DFT results

compound & space group & case & theory & result & lab value \\
\hline
TaBa$_{2}$TlO$_{6}$ & I4/m & - & r2SCAN+rVV10 & ρ$_{calc}$ 8.49 g/cm³; cohesive energy 5.97 eV atom⁻¹ & - \\
ThCrS$_{3}$ & Pnma & - & r2SCAN+rVV10 & ρ$_{calc}$ 6.16 g/cm³; formation energy with respect to competing phases -8 meV atom⁻¹; cohesive energy 5.63 eV atom⁻¹ & - \\
LiBF4 & I41/amd & - & r2SCAN & ρ$_{calc}$ 2.72 g/cm³; formation energy with respect to competing phases 31 meV atom⁻¹; cohesive energy 5.02 eV atom⁻¹ & LiBF4 (P3121): density = 1.967 g/cm³ \\
PbSb2O6-type calcium metaantimonate & P$\bar{3}$1m & - & r2SCAN+U & ρ$_{calc}$ 5.24 g/cm³; formation energy with respect to competing phases -78 meV atom⁻¹ & - \\
KYBeF6 & P21/m & - & r2SCAN & ρ$_{calc}$ 3.54 g/cm³; formation energy with respect to competing phases -20 meV atom⁻¹; cohesive energy 5.45 eV atom⁻¹ & - \\
1T-MnLi$_{2}$O$_{2}$ & - & - & r2SCAN+rVV10 & ρ$_{calc}$ 3.72 g/cm³; formation energy with respect to competing phases 39 meV atom⁻¹; cohesive energy 4.44 eV atom⁻¹ & - \\
SrRhH7 & R3m & no spin & r2SCAN & ρ$_{calc}$ 3.09 g/cm³; cohesive energy 2.94 eV atom⁻¹ & - \\
CsBC$_{2}$N$_{4}$ & I$\bar{4}$2d & - & r2SCAN+rVV10 & ρ$_{calc}$ 2.63 g/cm³; cohesive energy 5.62 eV atom⁻¹ & - \\
Fe$_{3}$MnB & Cmcm & - & r2SCAN & ρ$_{calc}$ 7.45 g/cm³; formation energy with respect to competing phases 33 meV atom⁻¹; cohesive energy 4.84 eV atom⁻¹; total density of states (TDOS) at E$_{F}$ 0.59 per eV per atom & - \\
Co$_{4}$CaO$_{5}$ & C2/m & - & r2SCAN+U & ρ$_{calc}$ 5.69 g/cm³; formation energy with respect to competing phases 32 meV atom⁻¹ & - \\
BiTlO$_{2}$Br$_{2}$ & Pmmn & - & vdW-DF3-opt2 & ρ$_{calc}$ 7.54 g/cm³; formation energy with respect to competing phases 8 meV atom⁻¹ & - \\
MnZr$_{2}$ & I4/mcm & - & PBE & ρ$_{calc}$ 6.85 g/cm³; formation energy with respect to competing phases 69 meV atom⁻¹; cohesive energy 5.45 eV atom⁻¹; total density of states (TDOS) at E$_{F}$ 1.11 per eV per atom & - \\